Simulation summary

| Compound | Case | Method | Remark | EB(Cu 2p3/2) (EF = 0, calibrated to one experimental line) [eV] | ΔBE(Cu 2p3/2) vs. the substrate peak [eV] | Initial-state contribution to the substrate-referenced copper 2p3/2 binding-energy shift [eV] | Cu 2p3/2 XPS shift due to final-state effects, measured from the substrate's own peak [eV] |
|---|---|---|---|---|---|---|---|
| bare Cu(100) | surface Cu atom (bonded to 8 Cu, and to Si of the adsorbate; level with the adsorbate-free surface's top heavy atom; one of 2 alike) beside reacted Si2H6 (split into 2 × SiH3 (on Cu)), coverage 0.99 per nm² | r2SCAN ΔSCF on r2SCAN+rVV10 geometries | its lab check passed, but had no case like this; other products may be lower | 932.80 | 0.00 | -0.12 | 0.12 |